{"formula": "ZnAlF5", "sg": "Immm, no. 71", "xc": "DFT-r2SCAN", "average QTAIM charge of Zn [e]": 1.56, "average QTAIM charge of Al [e]": 2.65, "average QTAIM charge of F [e]": -0.84}
{"formula": "Zr2Ta3Mo", "sg": "R-3m, no. 166", "xc": "DFT-r2SCAN", "average QTAIM charge of Zr [e]": 1.27, "average QTAIM charge of Ta [e]": -0.44, "average QTAIM charge of Mo [e]": -1.23}